When tetragonal Ta4MoFe (116) in P4/mmm is calculated with r²SCAN, the surface energy is 3.0 J/m2.
When hexagonal NiCu8P3 (0001) in P63 is calculated with the study of adsorption in HSE06 (starting from r2SCAN's structures), the adsorption energy of H by HSE06 is 0.00 eV.
When CoNi3Pt2 in P-3m1 is calculated with r²SCAN, the magnetic moment is 0.8 μB/atom.
We ran r2SCAN+U on triclinic Ca16YCu31O64 in P-1 and found that its magnetic moment is 0.0 μB/atom.
When AgAu3Sc4O8 in P63/mmc is calculated with HSE, the magnetic moment is 0.0 μB/atom.
When BaCu2TiS4 in P21/c is calculated with r2SCAN+rVV10, the formation energy is -1.4 eV/atom.
When tetragonal Ga2SbP in I-42d is calculated with DD-r2SCANH with spin-orbit coupling, the theoretical band gap is 1.5 eV.
We ran r2SCAN+rVV10 on CsNaZr5Ni4Cu2Sn6 in P3m1 and found that its formation energy is -0.6 eV/atom.